| Formula | Symmetry | Functional | Remark | vt (polycrystal) [km/s] | ΘD (elastic) [K] |
|---|---|---|---|---|---|
| CdCu2ZnO4 | P-42m | r²SCAN | - | 2.487 | 368.9 |
| Si₃GeO₈ | C2 | PET-OMAD-S (machine-learned potential) | - | 3.535 | 460.9 |
| Cd₃HgSSeTe₂ | Cm | PBEsol | - | 1.503 | 161.8 |
| LaMn₂Ga₂ | I4/mmm | HSE06 | not the ground state | 2.714 | 321.0 |
| K4Li4SeSTe2 | I4mm | PET-OMAD-S (machine-learned potential) | - | 2.162 | 241.9 |
| Na₃SrCa₂AsSb₂ | Amm2 | PET-OMat-S (machine-learned potential) | - | 2.536 | 272.2 |
| In₂GaAl₂N₅ | R3m | PBEsol | - | 3.756 | 536.6 |
| MgHg₃Te₄ | P-43m | PBEsol | - | 1.361 | 140.1 |